DFT results

At the r2SCAN+SOC level, the (100) surface of In4GeS3 [Pmmn] (13.9 Å film) shows a work function Φ of 3.90 eV.
At the DFT-HSE06 level, Sc5Ni4Zn(101) surface [P4/mmm] (12.4 Å thick) shows a work function Φ of 3.65 eV.
At the DFT-r2SCAN level, the (10-11) surface of MoPd4 [R-3m] (9.5 Å film) shows a work function Φ of 4.68 eV.
At the DFT-PBEsol level, LaScAl2(110) surface [P4/mmm] (10.0 Å thick) shows a work function Φ of 3.03 eV.
According to DFT-PBEsol, Cu2HfP2(0001) surface [P-3m1] (12.1 Å thick) (remark: doubtful) has a work function Φ of 4.54 eV.
According to DFT-r2SCAN, a (001) film of MnGaSn (about 12 Å thick, with Ge for the outermost Sn) has a work function Φ of 4.82 eV.
According to HISS, a (11-20)-oriented slab of RhCo3Pt (thickness of about 8 Å, with substitution of the outermost Rh by Ni) has a work function Φ of 4.33 eV.
At the DFT-r2SCAN level, IrCuB(100) surface [Fdd2] (8.6 Å thick) shows a work function Φ of 5.04 eV.
At the DFT-PBEsol level, Ta5Rh4Pt(110) surface [P4/mmm] (8.0 Å thick) shows a work function Φ of 4.60 eV.
At the DFT-r2SCAN level, Au3Ag4Sn2(100) surface [C2/m] (8.9 Å thick) shows a work function Φ of 4.50 eV.
According to DFT-r2SCAN, the (10-10) surface of MgLaAu4Zn2 [R-3m] (5.1 Å film) has a work function Φ of 3.71 eV.
At the optB86b-vdW level, the (10-10) surface of Cu3Al [P63/mmc] (8.9 Å film) (remark: doubtful) shows a work function Φ of 4.64 eV.
At the mTASK level, a (0001)-oriented slab of NbRu3 (thickness of about 9 Å, with substitution of the outermost Ru by Pt) shows a work function Φ of 4.70 eV.
At the DFT-r2SCAN level, BaAuO2(11-20) surface [R-3m] (8.4 Å thick) shows a work function Φ of 4.55 eV.
According to EV93, WV2IrO8(100) surface [Imm2] (9.8 Å thick) has a work function Φ of 4.55 eV.
According to DFT-PBEsol, YbPdZn(001) surface [Pnma] (7.8 Å thick) has a work function Φ of 2.86 eV.